DFT results

LaPdHg (space group No. 189), DFT-r2SCAN optimised crystal structure by LAK → mean Fermi velocity 4.22 ×10⁵ m/s
1H-CaAlSi, DFT-r2SCAN optimised crystal structure by HSE → mean Fermi velocity 8.15 ×10⁵ m/s
TlCu₂Te₂ (space group No. 139), DFT-r2SCAN optimised crystal structure by r²SCAN → mean Fermi velocity 5.87 ×10⁵ m/s
Li₁₃Sn₅ (space group No. 164), DFT-r2SCAN optimised crystal structure by r²SCAN → mean Fermi velocity 8.06 ×10⁵ m/s